| compound | symmetry | system | method | remark | Ea for diffusion at constant cv [eV] |
|---|---|---|---|---|---|
| trigonal divanadium nitride | #162 | vacancy-mediated rhodium diffusion, substituting for V, as a complex with a vacant V site | optB86b-vdW on r2SCAN geometries | the same calculation in r2SCAN missed its lab check | 2.24 |
| NiAl | Pm-3m | Sc migration by the vacancy mechanism, on Ni's site, paired with a vacancy of Ni | PBEsol on r2SCAN geometries | the same calculation in r2SCAN missed its lab check; an upper bound | 2.50 |
| orthorhombic dimolybdenum carbide | #60 | vacancy-mediated lithium diffusion, on the Mo site, paired with a V_Mo, axes a < c < b | PBEsol on r2SCAN geometries | the same calculation in r2SCAN missed its lab check | 2.70 |
| WC | P-6m2 | Rh migration by the vacancy mechanism, on W's site, paired with a vacancy of W | optB86b-vdW on r2SCAN geometries | the same calculation in r2SCAN missed its lab check | 3.33 |
| hexagonal molybdenum phosphide | #187 | vacancy-mediated rhodium diffusion, on the Mo sublattice, in a pair with one Mo vacancy | DFT (r2SCAN) | this method missed its lab check | 3.57 |
| cubic IrAl | #221 | vacancy-mediated palladium diffusion, on the Al sublattice, in a pair with one Al vacancy | DFT (r2SCAN) | this method missed its lab check; the ideal crystal is unstable in this method; may not be converged with the cell's size | 3.62 |
| hexagonal niobium diboride | #191 | vacancy-mediated iridium diffusion, on the Nb sublattice, in a pair with one Nb vacancy | RPBE on r2SCAN geometries | the same calculation in r2SCAN missed its lab check; an upper bound | 4.21 |
| cubic ScAl | #221 | vacancy-mediated potassium diffusion, on the Sc sublattice, in a pair with one Sc vacancy | RPBE on r2SCAN geometries | the same calculation in r2SCAN missed its lab check; the whole cell distorts, so it may depend on the cell's size; may not be converged with the cell's size; an upper bound | 1.50 |
| tetragonal dititanium nitride | #136 | vacancy-mediated scandium diffusion, on the Ti sublattice, in a pair with one Ti vacancy | RPBE on r2SCAN geometries | the same calculation in r2SCAN missed its lab check | 2.16 |
| cubic rhodium aluminide | #221 | vacancy-mediated tantalum diffusion, on the Rh sublattice, in a pair with one Rh vacancy | optB86b-vdW on r2SCAN geometries | the same calculation in r2SCAN missed its lab check; an upper bound | 3.27 |
| TaN | P-62m | La migration by the vacancy mechanism, on Ta's site, paired with a vacancy of Ta | RPBE on r2SCAN geometries | the same calculation in r2SCAN missed its lab check; may not be converged with the cell's size; a structure wasn't relaxed in its final electronic state | 4.33 |
| tetragonal Nb₄N₃ | #139 | vacancy-mediated gallium diffusion, on the Nb sublattice, in a pair with one Nb vacancy | RPBE on r2SCAN geometries | the same calculation in r2SCAN missed its lab check | 3.01 |